Computed values

We ran HSE06 hybrid DFT on K₂RbP (P4/mmm, #123) (ordered P4/mmm structure with 33% unlike-atom pairs) and found that its density of states N(E) averaged over approximately EF ± 0.4 eV is 0.547 states/eV per atom.

We ran r2SCAN meta-GGA on ordered In₀.₅Ga₀.₅Te₀.₇₅S₀.₂₅ (Cmmm, #65) and found that its enthalpy of formation is -0.41 eV atom⁻¹.

We ran PBEsol+DMFT on Mn₂Ba₂O₅ (P4/mmm, #123) (remark: not the ground state) and found that its largest persistent d-electron local moment in the paramagnet is 3.840 μB and its largest instantaneous d-shell moment m_inst is 3.941 μB.

We ran MACE-MPA-0 (machine-learned potential) on PdCo₉Fe₂ (P3m1, #156) (uniaxial [0001] strain of +1%) and found that its cell volume per atom is 11.7 A^3/atom.

We ran DFT (PBEsol) on vacancy-ordered double perovskite Rb2SeBr6 (Fm-3m) (+1.2% uniaxial strain along [111]) (remark: doubtful) and found that its electron band mass is 0.34 mₑ.

When SnFe₂Zr (Fm3̄m, #225) (in the ZrRu₂Sn lattice) is calculated with r2SCAN meta-GGA, the total magnetic moment per atom is 1.07 μB/atom.

When TiAg2Al5 (I4/mmm) is calculated with MACE-MPA-0 (machine-learned potential) (remark: without LO-TO splitting), the highest-frequency Γ mode without LO–TO splitting is 299 1/cm.

We ran DFT-LDA on ordered In₀.₇₅Ga₀.₂₅Te₀.₇₅Se₀.₂₅ (Cm, #8) (uniaxial [010] strain of +1.5%) and found that its density of states N(E) averaged over approximately EF ± 0.2 eV is 0.416 states/eV per atom.

We ran PET-OMAD-S (machine-learned potential) on AlAu₂Ca (P6₃/mmc, #194) and found that its c44 is 36.41 GPa, its Poisson's ratio from the Hill-averaged bulk and shear moduli is 0.303, its polycrystalline longitudinal elastic wave velocity vl is 3.463 km/s, its vt (polycrystal) is 1.840 km/s and its elastic-constant Debye temperature TD is 225.3 K.

We ran PET-OMat-S (machine-learned potential) on Nb₆Ti₂Zr (C2/m, #12) (remark: without LO-TO splitting) and found that its highest-frequency Γ mode without LO–TO splitting is 184 1/cm.

When V₂PdSe₆ (C2/m, #12) is calculated with rev-vdW-DF2, the density of states N(E) averaged over approximately EF ± 0.2 eV is 0.685 states/eV per atom.

When CdPb₄Te₅ (I4/mmm, #139) is calculated with PET-OMAD-S (machine-learned potential), the minimum optical phonon frequency ω_min at the Γ point (imaginary modes negative) is -32.86 1/cm.

We ran r2SCAN meta-GGA on Na2MnS2 (Ibam) (on the lattice of Na2CoS2) and found that its total magnetic moment per atom is 1.00 μB/atom.

When Hg2SnSiP4 (Ama2) is calculated with HSE06 hybrid DFT (remark: doubtful: it includes the strain energy of another functional's geometry), the total energy with respect to the I4̄-ordered phase is 43.49 meV/atom.

When stannite SnCdCu₂S₄ (I4̄2m, #121) (uniaxial [110] strain of -1%) is calculated with DFT-LDA, the calculated band gap Eg is 0.00 eV. Experiment gives unstrained SnCdCu2S4 (tetragonal, I-42m) a band gap of 1.38 eV.

We ran HSE06 hybrid DFT on BeCd₄STe₄ (R3m, #160) and found that its calculated band gap Eg is 1.33 eV.

When FeGaAl (I4mm) is calculated with OFR2, the cell volume per atom is 12.4 A^3/atom.

We ran HSE06+D3(BJ) on NbSiSe (P4/nmm, #129) (+1.6% (001) biaxial strain) and found that its calculated band gap Eg is 0.00 eV.

We ran HSE06 hybrid DFT on AuSrAs (P6̄m2, #187) (+2.4% (0001) biaxial strain, out-of-plane dimension fixed) and found that its density of states N(E) averaged over approximately EF ± 0.2 eV is 0.090 states/eV per atom, its strain energy Es is 16.46 meV/atom and its mean biaxial stress (tension positive) is 4.184 GPa.

We ran rigid-ion Morse (force field) on SnGe2SiO8 (Cmmm) and found that its minimum optical phonon frequency ω_min at the Γ point (imaginary modes negative) is 120.2 1/cm.

When WTl₂Br₆ (Fm3̄m, #225) is calculated with MACE-MPA-0 (machine-learned potential), the enthalpy of formation is -0.81 eV atom⁻¹.

When Au₂Ba (P6/mmm, #191) is calculated with DFT (PBEsol), the incompressibility is 54 GPa.

We ran r2SCAN meta-GGA on InNi₅ (Cmmm, #65) (nonmagnetic calculation) and found that its cell volume per atom is 11.9 A^3/atom.

We ran rVV10 on C10H7P3 (P-1) and found that its hole effective mass mh* harmonically averaged over directions is 1.859 mₑ, its Hill-averaged shear modulus GH is 3.62 GPa, its VRH Young's modulus is 9.84 GPa and its Poisson's ratio from the Hill-averaged bulk and shear moduli is 0.360.